First-principles data

PBE predicts that the (001) surface of Co [Fm-3m] (15.8 Å slab) has an average distance from each atom to its closest neighbor of 2.466 angstrom, a film thickness measured between the outermost atomic centers of 13.98 angstrom and a minimum distance between any two atoms of 2.440 angstrom.

PBE+D3(BJ) gives TaZrHfS6 [Cm] an atomic volume of 20 A^3/atom.

r2SCAN predicts that Br substituting for S in O3-type NaCrS2 [R-3m] (1 in 14) has a substitution energy E_sub of 0.8 eV.

PBE gives the (0001) surface of α-quartz SiO2 [P3_121] (7.4 Å slab) an EA of 4.9 eV. In the lab, SiO2 (amorphous) shows an electron affinity of 0.9 eV (298 K).

LDA (VWN) predicts that the (111) surface of L12 Pd3Fe (6.7 Å slab) has a net magnetization of 1.0 μB per atom.

SevenNet-l3i5 (machine-learned potential) predicts that SnCuO2 [P4mm] (remark: doubtful: it includes the strain energy of another functional's geometry) has a formation energy from the elements of -0.8 eV/atom.

PBEsol gives a Si dopant on a Ge site (Si_Ge) (site 3 of 3) in a sheet of GeP (1 in every 18 substituted) an a-axis length of 3.610 angstrom, a b of 21.13 angstrom, a distance between the outermost atomic planes of 4.969 angstrom, a ⟨d⟩ from the doped site to its 4 NNs of 2.308 angstrom and a ΔA_atom/A_atom of -0.322 %.

PBEsol+D3 predicts that the (10-10) surface of Zn5MgO6 [P31m] (4.9 Å slab) (remark: doubtful: it includes the strain energy of another functional's geometry) has a surface formation energy of 1.6 J/m2.

PBEsol predicts that Mg substituting for Na (11-fold site) in hexagonal Na3Sb [P63/mmc] (1 in 18) (remark: doubtful) has a lattice constant c of 9.419 angstrom.

PBE predicts that Al4In3PAs6 [Cm] has an atomic volume of 26 A^3/atom.

PET-OMAD-S (machine-learned potential) gives the (11-20) surface of Si2CGe [R3m] (6.9 Å slab) a surface formation energy of 0.7 J/m2.

PBE gives the (11-20) surface of B82-Zr2Al [P63/mmc] (4.9 Å film) a vacuum work function of 3.4 eV.

PBEsol predicts that C14 Mg2Sr has a calculated electronic band gap of 0.0 eV.

PBE gives V substituting for Re in ReO3 [P6322] (under +1.5% of biaxial strain in the (0001) plane, 1 in 6) (remark: doubtful: it includes the strain energy of another functional's geometry) a substitution energy E_sub of -1.3 eV.

PBE predicts that a Sr dopant on a K site (Sr_K) in cubic perovskite MnKF3 (1 in every 8 substituted) (remark: doubtful) has a total spin magnetic moment of the cell of 0.002 μ_B and a largest single-site spin moment (m_max) of 4.825 μ_B.

PBE+D3(BJ) gives the neutral Ga vacancy (V_Ga) (3-fold site) in Ga2CS [R3m] (28-atom simulation cell) (remark: doubtful) a calculated width of the largest electronic gap close to EF of 0.472 eV.

PBE gives the (010) surface of ordered Sn0.5Ge0.5O2 [Cmmm] (6.6 Å slab) a surface formation energy of 0.8 J/m2.

PET-OMat-S (machine-learned potential) predicts that a neutral Se vacancy (site 2 of 3) in Hf2TiSe6 [P-3m1] (36-atom cell, from the pure elements) (remark: doubtful: it includes the strain energy of another functional's geometry) has a formation energy of 2.1 eV.

PBEsol predicts that the (110) surface of ordered Sn0.25Si0.25Ge0.5 [I-42d] (H-capped slab of thickness 6.3 Å) has an EA of 3.5 eV.

SevenNet-0 (machine-learned potential) gives ordered Hg0.5Cd0.5 [R-3m] an atomic volume of 25 A^3/atom.

r2SCAN gives Ag2As2S3Te3 [Cm] (remark: doubtful: it includes the strain energy of another functional's geometry) a formation energy from the elements of 0.0 eV/atom.

PBE predicts that Sn4S6TeSe [Cm] (remark: doubtful: the gap is so narrow that the bands may be inverted) has an electron band mass of 0.37 m_e.

LAK gives a neutral S-on-Se antisite (next to 3 W) in WHfS2Se2 [P3m1] (24-atom cell) a density of states within about 0.4 eV of the Fermi energy of 0.132 states/eV per atom.

r2SCAN+rVV10 predicts that a nanosheet of Janus SnSSe (3 monolayers) (remark: doubtful) has an E_vac − E_VBM of 6.0 eV.